Computed values

r2SCAN+U predicts that MnNi3Na6Sb2O12 [P2, No. 3] has a volume per atom of 11.0 Å³ per atom.